With r2SCAN meta-GGA, we obtain for TiCoRuSn in No. 216 a magnitude of the spin contribution to the cobalt magnetic moment in the presence of SOC of 1.44 μ_B and a magnitude of the spin contribution to the ruthenium magnetic moment in the presence of SOC of 0.17 μ_B.
Calculations on TiMnCo₂Pt₂Al₂ in No. 115 with r2SCAN meta-GGA yield a magnitude of the spin contribution to the manganese magnetic moment in the presence of SOC of 3.76 μ_B, a magnitude of the spin contribution to the cobalt magnetic moment in the presence of SOC of 1.58 μ_B, a magnitude of the spin contribution to the platinum magnetic moment in the presence of SOC of 0.22 μ_B and a total spin moment M_spin with spin–orbit coupling (SOC) of 6.99 μB per formula unit.